## ZnSn2PbS4 (P1, No. 1), Cu-on-Zn substitution, substitution level 1/4
DFT (PBEsol) results
substitution energy: 1.3 eV

## Au3VSe4 (P-43m), S substituting for Se, 1 in 16
r2SCAN meta-GGA results
substitution energy: -0.1 eV